Simulation summary

Compound  Case  Theory  Remark  Result
unsupported ultrathin film of alpha-phase Al$_2$O$_3$ (corundum, R$\bar{3}$c) consisting of 8 cation layers parallel to (10$\bar{1}$0)  indexed on a 4.8 × 4.8 × 13.0 Å cell, 2×1 cell, bare, doped with 1 Y for Al per 123 Å² cell, dopants in the middle layers  LDA on r²SCAN+rVV10 geometries  not checked against measurements  solution energy (taking up bixbyite Y2O3 and giving off corundum) 1.353 eV per Y; magnitude of the change on doping in the vacuum-level step 0.03 eV
a free-standing (-111) film of 6 cation layers cut from monoclinic (P21/c) HfO2  bare, doped with 1 Y for Hf and 1 interstitial H per 44 Å² cell, dopants in the second cation layer  r²SCAN on r²SCAN+rVV10 geometries  not checked against measurements  solution energy (taking up bixbyite Y2O3 and H2O and giving off monoclinic HfO2) 0.248 eV per Y; change on doping in the vacuum-level step (face near the dopants minus far face) 0.06 eV
a free-standing (100) film of 6 cation layers cut from polar orthorhombic (Pca21) ZrO2  polar axis c, 1×2 cell, bare, doped with 2 Y for Zr and 1 O vacancy per 51 Å² cell, dopants in the second cation layer  r²SCAN+rVV10  not checked against measurements; the doped film is only metastable  solution energy (taking up bixbyite Y2O3 and giving off monoclinic ZrO2) 0.520 eV per Y; change on doping in the vacuum-level step (face near the dopants minus far face) -0.40 eV
freestanding ($\bar{1}$11)-oriented monoclinic Hf$_{0.5}$Zr$_{0.5}$O$_2$ (P21/c) thin film with a thickness of 6 cation layers  Hf and Zr in alternate planes, bare, doped with 2 Y for Hf and 1 O vacancy per 44 Å² cell, dopants in the outermost cation layer  PBEsol on r²SCAN+rVV10 geometries  not checked against measurements  solution energy (taking up bixbyite Y2O3 and giving off monoclinic HfO2) -0.333 eV per Y; change on doping in the vacuum-level step (face near the dopants minus far face) -1.07 eV